Simulation summary

dried amorphous SiO₂ substrate with exposed, strained silicon sites and 1.4 × 10¹⁴ free OH groups per cm², surface Si atom (bonded to 3 O, and to O of the adsorbate; 1.3 Å below the adsorbate-free surface's top heavy atom) beside reacted MoOCl4 (inserted into a surface Si-O bond), adsorbed at a surface density of 0.69 × 10¹⁴ per cm² by PBEsol ΔSCF on r2SCAN+rVV10 geometries (remark: its lab check passed, but had no case like this; one small patch, and a learned potential made the glass; the surface is metastable, as it has a lower form; other products may be lower) → Si 2p3/2 BE (vs. E_vac of the adsorbate-free surface, one-point calibration to experiment) 108.83 eV, Si 2p3/2 CLS relative to the substrate component 0.26 eV
H-terminated Si(100)-(2×1) (one H per dimer atom), surface Si atom (bonded to 2 H and 2 Si; 0.1 Å above the adsorbate-free surface's top heavy atom) beside reacted SF6 (split into F4S (with no bond to the surface) and 2 × F (on Si)), adsorbed at a surface density of 0.85 × 10¹⁴ per cm² by PBEsol ΔSCF on r2SCAN+rVV10 geometries (remark: its lab check passed, but had no case like this; other products may be lower) → Si 2p3/2 BE (vs. E_vac of the adsorbate-free surface, one-point calibration to experiment) 104.23 eV, Si 2p3/2 CLS relative to the substrate component 0.24 eV
clean Si-Co-Si trilayer-terminated CoSi₂(111), surface Si atom (bonded to 3 Co and 3 Si, and to N of the adsorbate; 0.1 Å below the adsorbate-free surface's top heavy atom) beside intact adsorbed NH3, adsorbed at a surface density of 0.91 × 10¹⁴ per cm² by r2SCAN ΔSCF on r2SCAN+rVV10 geometries (remark: its lab check passed, but had no case like this) → BE(Si 2p3/2) relative to the Fermi edge with single-line experimental calibration 99.58 eV, Si 2p3/2 CLS relative to the substrate component 0.19 eV, initial-state contribution to the substrate-referenced silicon 2p3/2 binding-energy shift 0.19 eV, Si 2p3/2 final-state shift vs. the substrate line 0.00 eV
clean (010) face of orthorhombic NiSi (Pnma, shortest axis b), surface Si atom (bonded to 4 Ni and Si, and to C of the adsorbate; 0.1 Å above the adsorbate-free surface's top heavy atom) beside intact adsorbed CF, adsorbed at a surface density of 0.89 × 10¹⁴ per cm² by RPBE ΔSCF on r2SCAN+rVV10 geometries (remark: its lab check passed, but had no case like this; the thin slab distorts; the surface is metastable, as it has a lower form; a bond of the surface opens) → BE(Si 2p3/2) relative to the Fermi edge with single-line experimental calibration 99.32 eV, Si 2p3/2 CLS relative to the substrate component -0.35 eV
(0001) surface of β-Si₃N₄ with NH₂ and NH coverages of 6.0 and 6.0 nm⁻², Si atom (in Cl2Si; bonded to 2 Cl, and to 2 N of the surface) of the adsorbed product of the step N-H* + N-SiCl3* → (N)2SiCl2* + HCl (earlier: SiCl4 binds at N-H and loses Cl as HCl), adsorbed at a surface density of 0.67 × 10¹⁴ per cm² by PBEsol ΔSCF on r2SCAN+rVV10 geometries (remark: its lab check passed, but had no case like this; the product may have lower forms) → Si 2p3/2 BE (vs. E_vac of the adsorbate-free surface, one-point calibration to experiment) 106.22 eV, Si 2p3/2 CLS relative to the substrate component 1.67 eV